compound & symmetry & system & theory & nearest-neighbour distance of Na in the bulk, charge state +1 [angstrom] & q_Löwdin(Na), bulk, defect charge +1 [e] \\
\hline
ZnTe & F-43m & interstitial Na at the perfect screw dislocation, Burgers vector 1/2⟨110⟩, line along ⟨110⟩, lowest core structure found, one defect per 17.3 Å of line & DFT-r2SCAN & 2.83 & 0.57 \\